DFT results

Task: estimate the WC result for Cu7Zn (Fm-3m, No. 225).
Answer: electronic density of states near the Fermi level (within about 0.2 eV) 0.312 states/eV per atom

Q: What does r2SCAN meta-GGA give for B19 PdTi (+1.2% biaxial strain in the (100) plane)?
A: The electronic density of states near the Fermi level (within about 0.2 eV) is 1.042 states/eV per atom, the average vF is 3.139 10⁵ m/s, the elastic strain energy is 2.678 meV atom⁻¹ and the average of the two in-plane principal stresses (tension taken as positive) is 2.602 GPa.

Task: estimate the DFT (PBEsol) result for BaSbSi (P-6m2).
Answer: electronic density of states near the Fermi level (within about 0.2 eV) 0.585 states/eV per atom, average vF 6.058 10⁵ m/s, orientationally averaged unscreened plasma frequency 4.806 eV, in-plane Drude plasma frequency 5.290 eV, ħω_p,c 3.651 eV and direction-averaged ρλ 15.45 10⁻¹⁶ Ω m²

Task: estimate the DFT (PBEsol) result for H6PdPt (R-3, No. 148) (-0.8% biaxial strain in the (10-10) plane).
Answer: electronic density of states near the Fermi level (within about 0.2 eV) 0.135 states/eV per atom, elastic strain energy 0.049 meV atom⁻¹ and average of the two in-plane principal stresses (tension taken as positive) -0.393 GPa

Task: estimate the HSE06 hybrid DFT result for AgPtY2 (Fm-3m, No. 225).
Answer: electronic density of states near the Fermi level (within about 0.2 eV) 0.472 states/eV per atom and average vF 7.699 10⁵ m/s

Task: estimate the SCAN result for Au4Nb (I4/m, No. 87) (-2.4% uniaxial strain along [001]).
Answer: electronic density of states near the Fermi level (within about 0.2 eV) 0.901 states/eV per atom

Task: estimate the MS1 result for BaLaO5Zr2 (P4/mmm, No. 123).
Answer: electronic density of states near the Fermi level (within about 0.2 eV) 0.198 states/eV per atom

Q: What does LDA (VWN) give for Al2CuIr (P63mc, No. 186)?
A: The electronic density of states near the Fermi level (within about 0.2 eV) is 0.411 states/eV per atom.

Q: What does rMS-RPBEl give for AgLa3 (P4/mmm, No. 123)?
A: The electronic density of states near the Fermi level (within about 0.2 eV) is 1.418 states/eV per atom and the average vF is 3.016 10⁵ m/s.

Q: What does r2SCAN+SOC give for CuPtTi (P4/nmm, No. 129) (on the lattice of TiPtAu)?
A: The electronic density of states near the Fermi level (within about 0.2 eV) is 0.405 states/eV per atom.

Q: What does vdW-DF give for Cu2GeSe3TeZn (Cm, No. 8) (on the lattice of Cu2CdGeSe3Te)?
A: The electronic density of states near the Fermi level (within about 0.2 eV) is 0.071 states/eV per atom.

Task: estimate the HSE06 hybrid DFT result for C2Ti3 (R-3c, No. 167).
Answer: electronic density of states near the Fermi level (within about 0.2 eV) 0.436 states/eV per atom

Task: estimate the r2SCAN meta-GGA result for F6FeMg (R-3, No. 148) (remark: doubtful: the average over energy may be far from the value at the Fermi level itself, and can even change the other way).
Answer: electronic density of states near the Fermi level (within about 0.2 eV) 0.611 states/eV per atom

Q: What does mBEEF give for Ag2CuMo2 (I4mm, No. 107) (+2.4% uniaxial strain along [001])?
A: The electronic density of states near the Fermi level (within about 0.2 eV) is 0.680 states/eV per atom.

Q: What does DFT-LDA give for ordered Sn0.125Ge0.625Si0.25 (Cmm2, No. 35)?
A: The electronic density of states near the Fermi level (within about 0.2 eV) is 0.030 states/eV per atom.

Task: estimate the TPSS result for W2CuCS2 (P3m1) (on the lattice of Nb2CuCS2).
Answer: electronic density of states near the Fermi level (within about 0.2 eV) 0.444 states/eV per atom

Task: estimate the vdW-DF-C09 result for SrZn2 (I41/amd, No. 141).
Answer: electronic density of states near the Fermi level (within about 0.2 eV) 0.704 states/eV per atom

Task: estimate the DFT (PBEsol) result for Ag4Cd2GaIn (Cmmm, No. 65).
Answer: electronic density of states near the Fermi level (within about 0.2 eV) 0.259 states/eV per atom

Q: What does DFT (PBEsol) give for N3Ti2Zr (I4/mmm, No. 139) (on the lattice of Ti2NbN3)?
A: The electronic density of states near the Fermi level (within about 0.2 eV) is 0.356 states/eV per atom.

Q: What does HISS give for AlCuIrPd (F-43m, No. 216)?
A: The electronic density of states near the Fermi level (within about 0.2 eV) is 0.258 states/eV per atom and the average vF is 7.952 10⁵ m/s.

Task: estimate the HSE06 hybrid DFT result for Al2CoCu (Imm2, No. 44).
Answer: electronic density of states near the Fermi level (within about 0.2 eV) 0.219 states/eV per atom, average vF 7.362 10⁵ m/s, Hill shear modulus 56.97 GPa, Young's modulus (Voigt–Reuss–Hill average) 152.1 GPa, VRH Poisson's ratio 0.335 and polycrystalline longitudinal sound velocity 6.184 km s⁻¹

Task: estimate the DFT-LDA result for Ag2As3CuSr3 (R32, No. 155).
Answer: electronic density of states near the Fermi level (within about 0.2 eV) 0.208 states/eV per atom

Task: estimate the LDA (VWN) result for CaMgYZn (P4mm, No. 99) (remark: doubtful).
Answer: electronic density of states near the Fermi level (within about 0.2 eV) 0.876 states/eV per atom

Task: estimate the r2SCAN meta-GGA result for Fe8In (I4/mmm, No. 139).
Answer: electronic density of states near the Fermi level (within about 0.2 eV) 0.710 states/eV per atom, degree of spin polarisation around EF -53.86 % and maximum local spin moment 2.873 Bohr magnetons